1. tetragonal barium metatitanate [#99], Ir at the Ti position (Ir_Ti): r²SCAN (remark: the perfect host is probably unstable at 0 K) Bader charge of the Ir atom in charge state +3 2.35 e, Bader charge of the Ir atom in charge state +2 2.23 e, Bader charge of the Ir atom in charge state +1 2.00 e, Bader charge of the Ir atom in charge state 0 1.76 e, Bader charge of the Ir atom in charge state -1 1.51 e